DFT (r2SCAN) gives a Zr atom occupying a Ca lattice site (10-fold site) in Ca3 O1 Si1 in Imma (on 1 of 18 sublattice sites) a substitution energy E_sub of 1.78 eV.
TM predicts that a Co atom occupying a Ru lattice site in Al4 Ni2 Rh1 Ru1 in P4/mmm (on 1 of 4 sublattice sites) (remark: doubtful: it includes the strain energy of another functional's geometry) has a substitution energy E_sub of 0.37 eV.
PET-OMat-S (machine-learned potential) predicts that a Si atom occupying a Ge lattice site (site 4 of 12) in ordered Sn0.25Ge0.75 in Cm (on 1 of 36 sublattice sites) has a substitution energy E_sub of 0.18 eV.
hybrid DFT (HSE06) gives Sn substituting for Au in Au in Im-3m (1 in 54) a substitution energy E_sub of -0.14 eV.
DFT (PBEsol) predicts that a Mg atom occupying an In lattice site in CsCl-type RhIn in Pm-3m (on 1 of 16 sublattice sites) has a substitution energy E_sub of -0.71 eV.
r2SCAN+D4 gives a S atom occupying an O lattice site in lithium cuprate (Li2CuO2) in C2/m (on 1 of 12 sublattice sites) (remark: doubtful: it includes the strain energy of another functional's geometry) a substitution energy E_sub of 2.70 eV.
BEEF-vdW gives a P atom occupying a Bi lattice site in Bi2 Hf3 Zn1 Zr3 in P31m (on 1 of 12 sublattice sites) (remark: doubtful: it includes the strain energy of another functional's geometry) a substitution energy E_sub of -1.60 eV.
DFT (PBEsol) predicts that Al substituting for In (site 4 of 4) in ScIn4N5 in Cm (1 in 12) has a substitution energy E_sub of -2.65 eV.